Calculated properties

With r2SCAN, we obtain for the Sr3Mg2Cu2P4 (10-10) surface (P-3m1) (top layer a half-occupied layer of Sr, then MgCuP2) (remark: The ionisation energy lies outside the usual range, so it may be wrong) a tensile surface stress averaged over directions of -0.3 N/m. With r2SCAN, we obtain for the Sc6Sn2O (1 1 1) surface (Fm-3m) (top layer a half-occupied layer of O, then Sc3Sn) an outer atoms move out from slab middle (O) of -0.43 Å. Calculations on an oxygen substitutional neighboring a germanium substitutional in C (Fd-3m) with r2SCAN yield a binding energy (positive if they attract) (Ge_C(0) + O_C(+2) → Ge_C–O_C(+2)) of 1.85 eV, a binding energy (positive if they attract) (Ge_C(0) + O_C(+1) → Ge_C–O_C(+1)) of 1.97 eV, a binding energy (positive if they attract) (Ge_C(0) + O_C(0) → Ge_C–O_C(0)) of 1.81 eV, a binding energy (positive if they attract) (Ge_C(0) + O_C(-1) → Ge_C–O_C(-1)) of 2.37 eV and a binding energy (positive if they attract) (Ge_C(0) + O_C(-2) → Ge_C–O_C(-2)) of 2.99 eV. With HSE06, we obtain for the MgCo2S4 (1 1 1) surface (Fd-3m) (top layer a half-occupied layer of Co, then Mg, from the bulk band edges) an electron affinity of 2.64 eV. With r2SCAN, we obtain for the TbZnSn (0001) surface (P6_3/mmc) (top layer Tb, then Zn and, on the other side, top layer Zn, then Sn) a mean surface energy of 1.41 J/m² and a mean tensile surface stress averaged over directions of -0.4 N/m. Calculations on the Ca2AlTiSi2O9F (1 1 0) surface (P1) (top layer 2 O, then 2 O and Ca2AlTiSi2OF, from the bulk band edges) with HSE06 yield an electron affinity of 3.09 eV. Calculations on antisite magnesium on the tin sublattice in orthorhombic MgSnN2 with DD-RSH-CAM yield a transition level above valence band (-1/-2) of 1.81 eV and a transition level below conduction band (-1/-2) of 0.90 eV. Calculations on the K3Zr(SO4)F5·H2O (0 2 1) surface (P2_1/c) (top layer K, then H) with r2SCAN yield a filled surface states above valence top of 0.20 eV and a tensile surface stress averaged over directions of 0.2 N/m. Calculations on a hydrogen interstitial in BaTeO3 (P2_1/m) with r²SCAN with HSE06 band edges yield a unpaired electrons (charge +1) of 0.00, a unpaired electrons (charge 0) of 1 and a unpaired electrons (charge -1) of 0.00. With r²SCAN with HSE06 band edges, we obtain for a native lead interstitial in Pb6B10O21 (P-1) a transition level above valence band (+2/+1) of 2.39 eV, a transition level below conduction band (+2/+1) of 1.97 eV, a transition level above valence band (+1/0) of 2.47 eV, a transition level below conduction band (+1/0) of 1.89 eV, a transition level above valence band (0/-1) of 3.01 eV and a transition level below conduction band (0/-1) of 1.35 eV. With r²SCAN with HSE06 band edges, we obtain for a zinc substitutional in Si-I (in the growth that favours it most) (remark: further charges may be stable) a formation energy with Fermi level at valence band top (charge 0) of 2.26 eV, a formation energy with Fermi level at valence band top (charge -1) of 2.71 eV and a formation energy with Fermi level at valence band top (charge -2) of 3.36 eV. With r2SCAN, we obtain for a substitutionally disordered alloy of SixW1−xC (x = 0.967) (F-43m) an energy of formation of -0.23 eV/atom. Calculations on Sc2GeTe (P6_3/mmc) with r2SCAN yield a states at Fermi level with spin-orbit coupling of 0.15 per eV per atom. Calculations on substitutional lanthanum on the barium site in BaAg2MgV2O8 (P-3) with r²SCAN with HSE06 band edges (remark: further charges may be stable) yield a unpaired electrons (charge +1) of 0.00 and a unpaired electrons (charge 0) of 1. With r²SCAN with HSE06 band edges, we obtain for substitutional beryllium on the boron site in CuBSeS (Cc) (in the growth that favours it most) a formation energy with Fermi level in mid gap of -0.43 eV. With HSE06, we obtain for a beryllium interstitial neighboring substitutional scandium on the gallium site in wurtzite GaN (remark: shallow levels aren't counted) an only stable charge of 2 e.